Simulation summary

With HISS, we obtain for a neutral Rh vacancy in MgRh₂Si (Cmcm, #63) (24-atom supercell) a density of states within about 0.4 eV of the Fermi level of 0.327 states/eV per atom.
With PBEsol, we obtain for a substitutional B impurity at the Zn site in Sr₂Zn₂Sb₂O (P6₃/mmc, #194) (1 of 12 replaced) (remark: doubtful) a net spin moment of the cell of 0.215 μB and a largest spin moment on one atom of 0.008 μB.